First-principles data

Cu$_{8}$CaP$_{4}$ [I4/m] was studied in r2SCAN, where its plasma frequency equals 3.45 eV, its rms Fermi velocity equals 4.77 ×10⁵ m/s, its resistivity times mean free path equals 20.4 ×10⁻¹⁶ Ω m², its lowest plasma frequency equals 2.73 eV, its highest plasma frequency equals 4.57 eV and its resistivity times mean free path along best axis equals 12.2 ×10⁻¹⁶ Ω m². Bi$_{4}$Ni$_{2}$Mg [Cmcm] was studied in r2SCAN+rVV10, where its unscreened plasma energy of free electrons equals 4.21 eV, its least unscreened plasma energy over polarisations equals 3.02 eV, its lowest plasmon equals 15.12 eV, its sunlight absorbed by an opaque piece equals 42 %, its daylight through a 10 nm film equals 22 % and its width of hyperbolic range equals 0.00 eV. Sr$_{2}$Ge$_{3}$ [Cmcm] was studied in r2SCAN, where its nearest neighbours (Ge–Ge) equals 2.52 Å and its nearest neighbours (Sr–Ge) equals 3.21 Å. MgBiO$_{2}$F [P4mm] was studied in HSE06, where its calculated band gap equals 3.43 eV. VCs$_{2}$Br$_{2}$Cl$_{4}$ [I4/mmm] was studied in r2SCAN+U+rVV10, where its energy of formation equals -1.70 eV/atom. Within r2SCAN, Al$_{2}$CuBa [R3m] is found to have an absorption of a small sphere in water (400 to 700 nm) of 18 μm²/μm³ and an absorption of a small sphere in water (700 to 1350 nm) of 8.0 μm²/μm³. Within r2SCAN, Sn$_{3}$Ca$_{5}$Sr$_{2}$N$_{2}$ [Cmmm] is found to have an interband ε2 (0.5 eV) of 7.7, an interband ε2 (0.75 eV) of 6.1, an interband ε2 (1 eV) of 5.7, an interband ε2 (1.25 eV) of 7.5, an interband ε2 (1.5 eV) of 11 and an interband ε2 (2 eV) of 9.0. Within r2SCAN, Li$_{3}$CmS$_{3}$ [R$\bar{3}$] is found to have an electron density of states mass of 18 m_e, an effective density of conduction states at 300 K of 1.9e+21 per cm³, a distance to the next conduction band of its spin of 0.04 eV, a hole mass of 1.6 m_e, a hole density of states mass of 2.2 m_e and an effective density of valence states at 300 K of 8.2e+19 per cm³.